r2SCAN predicts that NaCu(SO₄)₂ (C2/m, monoclinic) has a mean Bader basin volume (Na) of 8.9 Å³, a mean Bader basin volume (Cu) of 7.6 Å³, a mean Bader basin volume (S) of 3.5 Å³ and a mean Bader basin volume (O) of 14.7 Å³.

r2SCAN predicts that Sr₂Au₄Ge₃Sb (P4̄m2, tetragonal) has a mean Bader basin volume (Sr) of 19.2 Å³, a mean Bader basin volume (Au) of 25.8 Å³, a mean Bader basin volume (Ge) of 19.6 Å³ and a mean Bader basin volume (Sb) of 25.6 Å³.

r2SCAN gives AcGa3(BO3)4 (R32) a mean Bader basin volume (Ga) of 7.0 Å³, a mean Bader basin volume (Ac) of 19.7 Å³, a mean Bader basin volume (B) of 1.5 Å³ and a mean Bader basin volume (O) of 13.0 Å³.

r2SCAN predicts that NbPt₉In₂ (P4/mmm, tetragonal) has a mean Bader basin volume (Nb) of 11.4 Å³, a mean Bader basin volume (Pt) of 17.2 Å³ and a mean Bader basin volume (In) of 13.0 Å³.

r2SCAN gives LaNbO₄ (Cmc2₁, orthorhombic) a mean Bader basin volume (La) of 18.4 Å³, a mean Bader basin volume (Nb) of 9.0 Å³ and a mean Bader basin volume (O) of 13.7 Å³.

r2SCAN predicts that Zr₆CO (R32, rhombohedral) has a mean Bader basin volume (Zr) of 20.5 Å³, a mean Bader basin volume (C) of 14.9 Å³ and a mean Bader basin volume (O) of 10.6 Å³.

r2SCAN predicts that Sc₂Ru₃Ga₃ (Pmmm, orthorhombic) has a mean Bader basin volume (Sc) of 9.6 Å³, a mean Bader basin volume (Ru) of 19.3 Å³ and a mean Bader basin volume (Ga) of 15.1 Å³.

r2SCAN gives Sc₃Pd₂Zn₄ (C2/m, monoclinic) a mean Bader basin volume (Sc) of 11.7 Å³, a mean Bader basin volume (Pd) of 21.1 Å³ and a mean Bader basin volume (Zn) of 19.0 Å³.

r2SCAN gives La₃Ni₂RhSn₃ (P6̄2m, hexagonal) a mean Bader basin volume (La) of 22.3 Å³, a mean Bader basin volume (Ni) of 20.0 Å³, a mean Bader basin volume (Rh) of 21.1 Å³ and a mean Bader basin volume (Sn) of 24.8 Å³.

r2SCAN gives Y₄CuAl (C2/c, monoclinic) a mean Bader basin volume (Y) of 22.9 Å³, a mean Bader basin volume (Cu) of 29.8 Å³ and a mean Bader basin volume (Al) of 42.1 Å³.

r2SCAN gives Mo₅NiIr₄ (P4/mmm, tetragonal) a mean Bader basin volume (Mo) of 12.9 Å³, a mean Bader basin volume (Ni) of 12.7 Å³ and a mean Bader basin volume (Ir) of 16.7 Å³.

r2SCAN gives CaY₃Pt₂ (Pmc2₁, orthorhombic) a mean Bader basin volume (Ca) of 15.3 Å³, a mean Bader basin volume (Y) of 18.0 Å³ and a mean Bader basin volume (Pt) of 41.7 Å³.